Computed values

Ni$_8$Th$_2$Y$_2$H (P-4m2), spin polarisation off / r2SCAN meta-GGA / enthalpy of formation: -0.33 eV atom⁻¹
In$_8$Ac$_3$La$_3$Ba$_2$ (Pm-3m) / r2SCAN+rVV10 / enthalpy of formation: -0.55 eV atom⁻¹
PbMg (P4/mmm) / r2SCAN meta-GGA / enthalpy of formation: -0.07 eV atom⁻¹
Na2Au (I4/mcm) / DFT (PBE) / enthalpy of formation: -0.28 eV atom⁻¹